At the r2SCAN level, Ge9SnSi2 (space group Cm) (+4.5% [010] uniaxial strain) shows an a of 14.89 Å, a unit cell dimension b of 4.197 Å, a lattice constant c of 9.551 Å, a mass per unit volume of 4.806 g/cc, an average nearest-neighbor distance of 2.452 Å and a shortest Sn nearest-neighbour distance of 2.596 Å.